Compound; Space group; Method; Calculated band gap [eV]
orthorhombic Pb2TiSnO6; Pmm2; PBEsol; 2.11